compound	symmetry	system	experimental value	theory	remark	result
molybdenite (molybdenum disulfide)	P6_3/mmc	-	-	r²SCAN+rVV10	-	net magnetization 0.00 μB per atom
4H-SiC grown at T = 2200 °C with anion share 0.8 and doped with Al to 10^20.1 cm^-3	-	-	-	our DFT code (r²SCAN)	-	log10 of the hole concentration in cm⁻³ 19.57; log₁₀ of the solubility C_sol in cm⁻³ 20.62; supersaturation Δμ -0.558 eV
Ni2RhPd2	I4mm	-	-	r2SCAN meta-GGA	-	calculated band gap 0.00 eV
Re10Ga11Si9	P2	(010) face	-	the study of adsorption in BEEF-vdW (on RPBE's structures)	-	Bayesian error estimate σ for the adsorption energy of carbon (BEEF-vdW) 0.30 eV; Bayesian error estimate σ for the adsorption energy of oxygen (BEEF-vdW) 0.15 eV; BEEF-vdW ensemble uncertainty in the adsorption energy difference between C and O 0.37 eV
1 µm Ga2AsP film with a doping density of 1 × 10^15 cm^-3	-	-	-	VASP (mBJ)	-	electrical breakdown voltage 47.0 V; e⁻ drift velocity at breakdown 0.571 10⁷ cm/s; electric field F at αh = 10⁴ cm⁻¹ 0.467 MV/cm
PbI2	R3m	-	PbI2 (P-3m1): cohesive energy = 140.5 kcal/mol (298 K); PbI2 (hexagonal, layered, P-3m1): density = 6.2 g/cm³	r²SCAN+rVV10	-	crystallographic density Dx 6.06 g/cm3; cohesive energy 2.69 eV per atom
CdI2-type germanium diiodide	-	(0001) face	-	r²SCAN+D4	-	γ_surf 0.08 J/m^2
CsCaP	P4/nmm	-	-	r²SCAN+rVV10	-	calculated band gap 1.82 eV
ReMnRh3	I4mm	-	-	r2SCAN meta-GGA	-	volume 13.9 Å3/atom
3C-SiC:OV⁰ with side Ge/Ge/Ge and strain (%) = (−2, −2, 0)	-	-	-	ΔSCF r²SCAN	-	zero-phonon line energy 1.457 eV
LiAgO2	P2_1/c	(100) face	-	r²SCAN+rVV10	-	ionisation energy 4.42 eV
LaLu2Cu4	Immm	-	-	r2SCAN meta-GGA	-	volume 20.2 Å3/atom
PuNi	Cmcm	-	-	r2SCAN meta-GGA	-	highest magnetic moment on any atom 4.84 Bohr magnetons; saturation magnetic polarisation Js 1.65 T; absolute spin polarisation at the Fermi level 71 %
BaAu2O4	Cmmm	-	-	HSE06 hybrid DFT	-	calculated band gap 2.95 eV
Tm5Pd2Sb	I4/mcm	interstitial hydrogen	-	r2SCAN meta-GGA	4f moments left out	interstitial hydrogen binding energy 1.06 eV; partial atomic volume of a single added H atom 1.2 Å³; difference in total cell magnetic moment (with minus without one interstitial H atom) 0.00 Bohr magnetons
SrLa3AlTe3	Pm-3m	-	-	r²SCAN+rVV10	-	E_form -1.50 eV per atom
Ba3In2O5Cl2	I4/mmm	-	-	r2SCAN meta-GGA	-	crystallographic density Dx 5.79 g/cm3; E_hull (compound itself excluded from the hull) -4 meV per atom; cohesive energy 4.81 eV per atom
CaSc4Ga5	Cmcm	(010) face	-	GGA-PBE	-	workfunction 2.49 eV
HP3-silicon disulfide	-	-	-	r2SCAN meta-GGA	-	high-frequency dielectric constant ε∞ (r2SCAN) 4.85
LaNiGa2	Cmcm	(131) face	-	r2SCAN meta-GGA	-	kinetic barrier to dissociative adsorption of NH3 gas with the r2SCAN meta-GGA 0.00 eV; r2SCAN NH3* dissociation barrier 0.86 eV; ETS for NH3 dissociation in r2SCAN 0.00 eV; NH3 adsorption energy ΔE_ads in the molecular state from r2SCAN -0.86 eV; r2SCAN dissociative adsorption energy of NH3 (adjacent fragments) -1.22 eV
BaBiO2I	Cmcm	-	-	r2SCAN meta-GGA	-	conduction-band density of states effective mass 0.88 m0; lightest principal electron mass 0.39 m0; heaviest principal electron mass 2.76 m0; splitting between the lowest and next conduction bands at the conduction band minimum 0.75 eV; hole DOS mass 5.11 m0; lowest hole effective mass in any crystal direction 1.27 m0
Ti2GaN	P63/mmc	-	-	r2SCAN meta-GGA	-	volume 12.9 Å3/atom
1.4-µm-thick GaIn3P4 doped at 2.2×10¹⁶ cm⁻³	-	-	-	band-to-band tunnelling in the simulated diode, from HSE06-matched PBE bands	-	decimal logarithm of the current density due to tunnelling at breakdown -13.2 A/cm²
NaTl2ScF6	Fm-3m	-	-	r²SCAN+rVV10	-	crystallographic density Dx 6.37 g/cm3; E_hull (compound itself excluded from the hull) -42 meV per atom; cohesive energy 4.68 eV per atom
LuAgPb	P-62m	-	-	r2SCAN meta-GGA	-	volume 23.6 Å3/atom
Ag11Bi	C2/m	-	-	GGA-PBEsol	-	calculated band gap 0.00 eV
MgNiCu	Imma	-	-	r2SCAN meta-GGA	-	volume 13.4 Å3/atom
20 µm of 3C-BN, doped to 2e15 cm⁻³	-	-	-	VASP (PBE)	-	electrical breakdown voltage 6300 V; e⁻ drift velocity at breakdown 1.68 10⁷ cm/s; hole-initiated impact ionisation threshold (Eth,h) 6.45 eV
Pt/Rh/Pd(111) slab with an applied strain of +1.5%	-	-	-	RPBE	-	d-band centre (εd) -2.27 eV; lowest energy of exchange with the subsurface layer 0.20 eV; offset of OH above the linear scaling relation 0.19 eV
KPtGe2As	I4mm	(103) surface	-	r²SCAN+rVV10	-	γ_surf 0.69 J/m^2
CdBeO2	Pna2_1	(100) face	-	band alignment in G0W0 (on r²SCAN's bands)	-	G0W0 ionization potential 7.21 eV; depth of the G0W0 conduction band minimum below the vacuum level at the most stable surface 3.83 eV
GaAs with 50% GaP, doped with 10^19.3 cm⁻³ Zn, grown at 1000 °C with anion share 0.6 and 10^−1 bar of hydrogen, annealed at 475 °C	-	-	-	VASP (PBEsol with hybrid band edges)	in holes, at the solubility limit	doping limit in cm⁻³ (log10) 19.84